In₂AlN₃(100) (I-4m2), 6.7 Å film | HSE | theoretical electronic band gap: 1.60 eV
Ga₃BNAs₃(010) (Cm), 9.1 Å film | r2SCAN+rVV10 | theoretical electronic band gap: 0.82 eV
RbLi2F3 (I4/mmm), (100) surface, 5.8 Å film | r²SCAN | theoretical electronic band gap: 6.53 eV
Ti3Rh2Pd (P4/mmm) | HSE | theoretical electronic band gap: 0.00 eV
Sr₄Bi₂O(100) (I4mm), 12.4 Å film | vdW-DF3-opt2 | theoretical electronic band gap: 0.00 eV
ZrRhAu (I4mm) | MGGAC | theoretical electronic band gap: 0.00 eV
Mn₃Co₄Ga (I4/mmm) | r2SCAN+rVV10 | theoretical electronic band gap: 0.00 eV
BaNi3 (R-3m), (11-20) surface, 8.1 Å film | r²SCAN | theoretical electronic band gap: 0.00 eV
double perovskite MgLa₂ZrO₆ | HISS+SOC | theoretical electronic band gap: 6.81 eV
Ru₂Ir₂Co₅Pt (C2/m) | vdW-DF-C09 | theoretical electronic band gap: 0.00 eV
Fe2CoPt (I-4m2) | PBEsol+DMFT | theoretical electronic band gap: 0.00 eV
CoAg₃Ti₂Al₂ (C222) | HSE | theoretical electronic band gap: 0.00 eV